Task: estimate the DFT (PBE) result for a two-dimensional (2D) nanosheet of ReMo3S8.
Answer: E_form -0.73 eV/atom

Q: What does HSE06@PBE give for a (110) thin film of GaSb (thickness ~9 Å, As replacing the outermost Sb atoms)?
A: The E_vac − E_VBM is 4.97 eV.

Q: What does DFT (r2SCAN) give for an As-for-S substitution in NbLi3S4 (P-43m) (25% As doping)?
A: The total spin magnetic moment of the cell is 1 μB and the largest single-site spin moment (m_max) is 0.328 μB.

Q: What does DFT (PBE) give for the (11-20) surface of PtAuSn2 (P-3m1) (6.4 Å film)?
A: The work function φ is 4.31 eV.

Task: estimate the DFT (PBE) result for the (0001) ilmenite-type SnMgO3 surface (R-3) (19.0 Å thick layer).
Answer: ⟨dNN⟩ 2.037 angstrom, film thickness (nucleus to nucleus) 17.17 angstrom and minimum interatomic distance 1.913 angstrom

Q: What does DFT (PBE) give for HfMg4Ca (P-6m2)?
A: The average DOS within approximately ±0.4 eV of the Fermi level is 0.962 states/eV per atom.

Task: estimate the DFT (PBEsol) result for MoN (P6_3/mmc).
Answer: lattice parameter a 2.831 angstrom, c 11.30 angstrom, crystal density 9.307 g/cc, ⟨dNN⟩ 2.146 angstrom and minimum interatomic distance 2.130 angstrom
In experiments on MoN (hexagonal), the density is 9.2 g/cm³ (298 K).

Q: What does DFT (PBEsol) give for the (11-20) TaHfSi2 surface (R-3m) (5.5 Å thick layer)?
A: The average DOS within approximately ±0.2 eV of the Fermi level is 0.688 states/eV per atom.

Task: estimate the DFT (r2SCAN) result for a sheet of TiSnS4 (P2/m) (1 layer).
Answer: E_vac − E_CBM 6.37 eV

Task: estimate the MACE-MPA-0+D3(BJ) (machine-learned potential) result for a Bi-for-Sn substitution in SnZrS2Se2 (P3m1) (on 1 of 4 sublattice sites).
Answer: energy of substitution 0.89 eV

Task: estimate the DFT (PBEsol) result for the (001) surface of diamond-cubic Ge (Fd-3m) (5.7 Å film, hydrogen-capped).
Answer: E_vac − E_VBM 5.10 eV

Q: What does DFT (PBE) give for the (11-20) InTaSe2 surface (P-6m2) (10.2 Å thick layer)?
A: The work function φ is 4.26 eV.